Calculated properties

silicon nitride wet-etch step in which H2O cleaves the Si-N bond of the model cluster Si(NHSiH3)(NH2)2-NH2 in aqueous solution, associative reaction in pure water with 3 more waters included explicitly | B3LYP-D4/C-PCM (remark: this method missed its lab check; ωB97M-V's Si-N barriers are far below those from measured etch rates) | Gibbs free energy increase at 25 °C between the two points that define the ωB97M-V barrier 75.3 kJ mol⁻¹
the aqueous cleavage of the In-N bond of InCl2(H2O)-NH2 (a cluster model of InN) by OH⁻, 3 further explicit waters, etchant at 1 mol/L, hydrolysis | B3LYP-D4/C-PCM (remark: this method missed its lab check; the metal has fewer neighbors than in many solids, so may react far more easily than its film; the metal may hold too few waters; ωB97M-V's barriers on metals are below measured ones) | Gibbs free energy increase at 25 °C between the two points that define the ωB97M-V barrier 41.7 kJ mol⁻¹
reaction of YCl2(H2O)–OY(OH)2(H2O) (model compound for Y2O3) with HF and the H3O⁺ ion that cleaves the Y–O linkage in water, microsolvated by 3 additional H2O, c(preassociated etchant) = 1 mol/L, entering ligand first adds to the metal center | B3LYP-D4/C-PCM (remark: this method missed its lab check; the metal has fewer neighbors than in many solids, so may react far more easily than its film; the metal may hold too few waters; ωB97M-V's barriers on metals are below measured ones; forms with a further bridge, which can be much lower, were left out) | Gibbs free energy increase at 25 °C between the two points that define the ωB97M-V barrier 52.2 kJ mol⁻¹
splitting of SiCl2(OH)-Cl at the Si-Cl bond by F⁻ under aqueous conditions, associative pathway, 3 additional explicit waters, etchant concentration 1 mol/L | B3LYP-D4/C-PCM (remark: this method missed its lab check) | Gibbs free energy increase at 25 °C between the two points that define the ωB97M-V barrier 46.0 kJ mol⁻¹
Si–O bond cleavage in SiH2(OH)–OSiH3 (HSQ cluster model) by H2O in aqueous solution, associative reaction in pure water with 3 more waters included explicitly | B3LYP-D4/C-PCM (remark: this method missed its lab check) | Gibbs free energy increase at 25 °C between the two points that define the ωB97M-V barrier 90.9 kJ mol⁻¹
Si(OH)3-SnH3 + H2O2 reaction in water (Si–Sn bond oxidation, cluster model of SiGeSn), explicit solvation by 3 extra waters, 1 molar etchant, oxidation in more than one elementary step | B3LYP-D4/C-PCM (remark: this method missed its lab check) | Gibbs free energy increase at 25 °C between the two points that define the ωB97M-V barrier 53.0 kJ mol⁻¹
aqueous Ge-Si scission with HF as the etching species (Ge(OH)3-SiH3 cluster for SiGe), associative pathway, 3 additional explicit waters, etchant concentration 1 mol/L | B3LYP-D4/C-PCM (remark: this method missed its lab check; ωB97M-V's barriers for Ge and SiGe are far above those from measured etch rates) | Gibbs free energy increase at 25 °C between the two points that define the ωB97M-V barrier 182.9 kJ mol⁻¹
Nb–N bond cleavage in NbO(OH)2-NHNbO(OH)2 (a cluster model of an oxidized niobium nitride surface) by HF2⁻ in aqueous solution, extra explicit waters: 3, etchant: 1 M, path: new group binds to the metal first | B3LYP-D4/C-PCM (remark: this method missed its lab check; the metal has fewer neighbors than in many solids, so may react far more easily than its film; the metal may hold too few waters; ωB97M-V's barriers on metals are below measured ones; forms with a further bridge, which can be much lower, were left out) | Gibbs free energy increase at 25 °C between the two points that define the ωB97M-V barrier 21.3 kJ mol⁻¹
aqueous cleavage of the Hf-O bond of Hf(OH)3-OAl(OH)2(H2O) (a cluster model of doped or mixed HfO2) by H2O2 (keeping its O-O bond), extra explicit waters: 3, etchant: 1 M, path: new group binds to the metal first | B3LYP-D4/C-PCM (remark: this method missed its lab check; the metal has fewer neighbors than in many solids, so may react far more easily than its film; the metal may hold too few waters; ωB97M-V's barriers on metals are below measured ones; forms with a further bridge, which can be much lower, were left out) | Gibbs free energy increase at 25 °C between the two points that define the ωB97M-V barrier 36.8 kJ mol⁻¹
silicon nitride wet-etch step in which H2O cleaves the Si-N bond of the model cluster Si(NH2)F2-NHSiH3 in aqueous solution, associative reaction in pure water with 3 more waters included explicitly | B3LYP-D4/C-PCM (remark: this method missed its lab check; probably overstates the barrier, as another protonated group would leave first; another path, with a much lower barrier, may be taken instead; ωB97M-V's Si-N barriers are far below those from measured etch rates) | Gibbs free energy increase at 25 °C between the two points that define the ωB97M-V barrier 62.4 kJ mol⁻¹
the aqueous cleavage of the Si-Cl bond of SiH2(SiH3)-Cl (a cluster model of silicon after a halogen's etch) by OH⁻, 3 further explicit waters, etchant at 1 mol/L, direct path with no adduct | B3LYP-D4/C-PCM (remark: this method missed its lab check; rough, as its top isn't a saddle) | Gibbs free energy increase at 25 °C between the two points that define the ωB97M-V barrier 33.6 kJ mol⁻¹
aqueous cleavage of the In-O bond of In(OH)2(H2O)-OZn(OH)(H2O)2 (a cluster model of an oxide of In, Ga, Zn or Sn, such as IGZO or ITO) by acid hydrolysis with H3O⁺, explicit solvation by 3 extra waters, 1 molar etchant, hydrolytic mechanism | B3LYP-D4/C-PCM (remark: this method missed its lab check; the metal has fewer neighbors than in many solids, so may react far more easily than its film; the metal may hold too few waters; ωB97M-V's barriers on metals are below measured ones; forms with a further bridge, which can be much lower, were left out) | Gibbs free energy increase at 25 °C between the two points that define the ωB97M-V barrier 43.5 kJ mol⁻¹